Computed values

Co9Cr2Ti in R3m, #160
functional: r2SCAN
plasma frequency: 3.16 eV
√⟨v_F²⟩: 2.34 ×10⁵ m/s
figure of merit ρ_0λ: 14.0 ×10⁻¹⁶ Ω m²
minimum plasma energy ħω_p: 2.82 eV
largest intraband plasma frequency: 3.74 eV
ρ × λ (best axis): 9.91 ×10⁻¹⁶ Ω m²